Simulation summary

We ran GAM on Nb2AlGa in I-4m2 (1 + 1 superlattice) and found that its density of states within about 0.4 eV of the Fermi energy is 0.359 states/eV per atom.
When TiTa in Pmmn, no. 59 is calculated with PBEsol, the density of states within about 0.4 eV of the Fermi energy is 1.450 states/eV per atom.
When LaAg$_2$Al$_2$ in I4/mmm, no. 139 is calculated with PBEsol, the density of states within about 0.4 eV of the Fermi energy is 0.641 states/eV per atom.
We ran r²SCAN+rVV10+SOC on NbMoW$_6$ in Pmmn, no. 59 ((2,2) superlattice) and found that its density of states within about 0.4 eV of the Fermi energy is 0.398 states/eV per atom.
We ran BEEF-vdW on NbIrCo$_2$ in Ama2, no. 40 and found that its density of states within about 0.4 eV of the Fermi energy is 0.968 states/eV per atom, its spin polarization around the Fermi energy is -7.51 % and its maximum atom-resolved spin moment is 0.632 μB.
We ran r2SCAN on RuPtCuAl$_3$ in Cmmm, no. 65 ((2,2) superlattice) and found that its density of states within about 0.4 eV of the Fermi energy is 0.291 states/eV per atom.
When rocksalt CdO is calculated with LDA, the density of states within about 0.4 eV of the Fermi energy is 0.265 states/eV per atom.
When Pt$_2$Co in I4/mmm, no. 139 is calculated with TASK, the density of states within about 0.4 eV of the Fermi energy is 0.767 states/eV per atom, the spin polarization around the Fermi energy is -59.75 % and the maximum atom-resolved spin moment is 2.290 μB.
When SrAlBi$_2$ in P4/mmm, no. 123 is calculated with PBEsol, the density of states within about 0.4 eV of the Fermi energy is 0.426 states/eV per atom, the Hill-averaged shear modulus G$_H$ is 21.20 GPa, the VRH-averaged elastic modulus E is 54.91 GPa, the elastic stiffness coefficient c$_{11}$ is 67.80 GPa, the elastic stiffness coefficient c$_{12}$ is 39.15 GPa and the elastic stiffness coefficient c$_{13}$ is 31.89 GPa.
When Rh3Pt in I4/mmm is calculated with r2SCAN, the density of states within about 0.4 eV of the Fermi energy is 1.467 states/eV per atom.
When MoTeSeF in P2/m, no. 10 ((1,1) superlattice) is calculated with BLYP (remark: doubtful: the cells may differ in a second way, such as a distortion that only some of them made, so their differences needn't come from the stated change), the density of states within about 0.4 eV of the Fermi energy is 0.443 states/eV per atom.
We ran TPSS on Hf$_3$Zr$_3$GeBi$_2$ in P$\bar{6}$, no. 174 ((1,1) superlattice) and found that its density of states within about 0.4 eV of the Fermi energy is 0.775 states/eV per atom.
When ordered MnAl$_{0.5}$Ga$_{0.5}$ in P4/mmm, no. 123 is calculated with rVV10, the density of states within about 0.4 eV of the Fermi energy is 0.579 states/eV per atom, the spin polarization around the Fermi energy is -33.50 %, the maximum atom-resolved spin moment is 2.396 μB, the spin-orbit-induced magnetic anisotropy energy (positive for an easy axis) is 0.168 meV per atom, the uniaxial magnetocrystalline anisotropy constant K$_u$ (positive for easy axis) is 2.024 MJ/m³ and the m$_L$ (most magnetic element) is 0.026 μB.
We ran PBEsol on IrCo$_2$Ni$_2$ in P4/n, no. 85 ((2,2) superlattice) and found that its density of states within about 0.4 eV of the Fermi energy is 1.500 states/eV per atom, its spin polarization around the Fermi energy is -10.81 % and its maximum atom-resolved spin moment is 1.357 μB.
When CdSe in Fm$\bar{3}$m, no. 225 is calculated with SCAN, the density of states within about 0.4 eV of the Fermi energy is 0.280 states/eV per atom.
When WNi$_4$ in Immm, no. 71 is calculated with PBEsol (remark: doubtful: the average over energy may be far from the value at the Fermi level itself, and can even change the other way), the density of states within about 0.4 eV of the Fermi energy is 1.328 states/eV per atom.
When ordered Ba$_{0.5}$Ca$_{0.5}$Ag$_2$ in Pmma, no. 51 ((2,2) superlattice) is calculated with PBEsol, the density of states within about 0.4 eV of the Fermi energy is 0.432 states/eV per atom.
We ran vdW-DF2 on SnGeSi2C2 in Pmm2 (2 + 2 superlattice) and found that its density of states within about 0.4 eV of the Fermi energy is 0.208 states/eV per atom.
We ran r2SCAN on PtNi4 in I4/m and found that its density of states within about 0.4 eV of the Fermi energy is 1.147 states/eV per atom, its spin polarization around the Fermi energy is -72.86 % and its maximum atom-resolved spin moment is 0.790 μB.
We ran LDA on AgInSe$_2$ in R$\bar{3}$m, no. 166 (remark: doubtful: the average over energy may be far from the value at the Fermi level itself, and can even change the other way) and found that its density of states within about 0.4 eV of the Fermi energy is 0.366 states/eV per atom.
When CoPdNi$_2$ in R$\bar{3}$m, no. 166 is calculated with HSE06 (remark: doubtful: the cell isn't fully relaxed), the density of states within about 0.4 eV of the Fermi energy is 0.471 states/eV per atom, the spin polarization around the Fermi energy is -47.47 % and the maximum atom-resolved spin moment is 1.983 μB.
We ran PBEsol on PdPtSi in P4/nmm (1 + 1 superlattice) and found that its density of states within about 0.4 eV of the Fermi energy is 0.315 states/eV per atom, its Hill-averaged shear modulus G$_H$ is 66.28 GPa, its VRH-averaged elastic modulus E is 179.4 GPa, its Poisson's ratio from the Hill-averaged bulk and shear moduli is 0.353, its longitudinal sound velocity v$_l$ (polycrystalline) is 4.938 km/s and its polycrystalline transverse sound velocity is 2.351 km/s.
We ran MS0 on ScInAl$_2$Sb$_4$ in P3m1, no. 156 ((2,2) superlattice) and found that its density of states within about 0.4 eV of the Fermi energy is 0.285 states/eV per atom.
We ran PBEsol on MoWBC$_2$ in Imm2, no. 44 ((1,1) superlattice) and found that its density of states within about 0.4 eV of the Fermi energy is 0.438 states/eV per atom.
We ran LAK on Ta$_2$Co in I4/mcm, no. 140 and found that its density of states within about 0.4 eV of the Fermi energy is 0.906 states/eV per atom.
When TiZnMg$_2$ in P4/mmm, no. 123 is calculated with PBEsol, the density of states within about 0.4 eV of the Fermi energy is 0.833 states/eV per atom.
We ran AM05 on TiRh$_4$Zn$_2$Al in P4/mmm, no. 123 and found that its density of states within about 0.4 eV of the Fermi energy is 0.245 states/eV per atom.
We ran PBEsol on Mg$_2$Pt$_2$AlGa in P$\bar{3}$m1, no. 164 ((2,2) superlattice) and found that its density of states within about 0.4 eV of the Fermi energy is 0.314 states/eV per atom.
When CdHgRu$_4$P$_2$ in C2/m, no. 12 ((2,2) superlattice) is calculated with LDA, the density of states within about 0.4 eV of the Fermi energy is 0.699 states/eV per atom.
When Ti6InSn in Pmm2 (1 + 1 superlattice) is calculated with LDA, the density of states within about 0.4 eV of the Fermi energy is 1.162 states/eV per atom.
We ran N12 on ordered Ta$_{1.5}$Nb$_{1.5}$Te in R32, no. 155 ((1,1) superlattice) and found that its density of states within about 0.4 eV of the Fermi energy is 0.518 states/eV per atom.
When La$_2$NiPtGe$_4$ in Amm2, no. 38 ((1,1) superlattice) is calculated with mBEEF, the density of states within about 0.4 eV of the Fermi energy is 0.411 states/eV per atom.